Calculated properties

F6NaRbSi [#216] was studied in HSE, where its theoretical energy gap equals 9.07 eV.

Within HSE, Mg6N2PSb [#123] is found to have a theoretical energy gap of 1.79 eV.

Sr2ScSbO6 [P21/c] was studied in G0W0 with spin-orbit coupling, where its theoretical energy gap equals 6.57 eV.

Within r2SCAN+rVV10, AcNbO4 [I41/a] is found to have a theoretical energy gap of 4.95 eV.

Within HSE, AlNaTe2 [#140] is found to have a theoretical energy gap of 2.06 eV.

Within r2SCAN+D3, BaCdCl4 [I41/a] is found to have a theoretical energy gap of 4.71 eV.

Within HSE, Ga2Te3 [#44] is found to have a theoretical energy gap of 0.94 eV. In the lab, Ga2Te3 (sphalerite, F-43m) shows a band gap of 1.35 eV (298 K).

Within r²SCAN, P2ThZr [#166] is found to have a theoretical energy gap of 0.00 eV.

Within GW (G0W0 from r2SCAN), AsAuK2 [#63] (start: r²SCAN) is found to have a theoretical energy gap of 1.91 eV.

CsLuS2 [P63/mmc] was studied in HSE, where its theoretical energy gap equals 3.13 eV.

AlO3Sc [#161] was studied in HSE, where its theoretical energy gap equals 6.66 eV.

Within r²SCAN, Hf2Ir4NiPt [#123] is found to have a theoretical energy gap of 0.00 eV.

Within HSE, AcAl2H [#156] is found to have a theoretical energy gap of 0.33 eV.

CuSbTe2 [#156] was studied in HSE, where its theoretical energy gap equals 0.81 eV.

Within G0W0 with spin-orbit coupling, Ba6ClF2N3 [#164] is found to have a theoretical energy gap of 2.11 eV.

Within GW (G0W0 from r2SCAN), FGeHSe [#4] (start: r²SCAN) is found to have a theoretical energy gap of 1.99 eV.